| Formula | Space group | System | Method | Result |
|---|---|---|---|---|
| La<sub>3</sub>BiO<sub>6</sub> | R-3 | holes in the valence band | r2SCAN+SOC | S (300 K, doping 1e+18 cm⁻³) 693 uV/K; S (300 K, doping 1e+19 cm⁻³) 495 uV/K; S (300 K, doping 1e+20 cm⁻³) 296 uV/K; S (300 K, doping 1e+21 cm⁻³) 97 uV/K |
| α-trilithium borate | - | T/K = 600 | r²SCAN | single-grain lattice thermal conductivity κ<sub>l</sub> (a axis, 100 nm grain) 3.5 W/m·K; lattice thermal conductivity along the b axis within a single 100 nm grain 2.9 W/m·K; grain-interior phonon thermal conductivity parallel to c at 100 nm grain size 3.6 W/m·K |
| B2 PdAl | Pm-3m | aluminum 2p core state, reference: aluminium, in space group 225 | r²SCAN | core-electron binding energy (CEBE) measured from the Fermi level 73.20 eV; core-level ΔE<sub>b</sub> 0.50 eV; initial-state shift 0.18 eV; final-state part of the XPS binding energy shift 0.32 eV |
| Ba7Sn(BO3)6 | R-3 | - | r²SCAN | upper limit of the phonon spectrum 1345 cm⁻¹; zone-center wavenumber ν<sub>LO</sub> of the highest longitudinal mode 1345 cm⁻¹; centroid of the phonon DOS 445 cm⁻¹; Debye temperature from the first moment of the phonon density of states 854 K; maximum phonon gap 200 cm⁻¹; zero-point energy 82.8 meV per atom |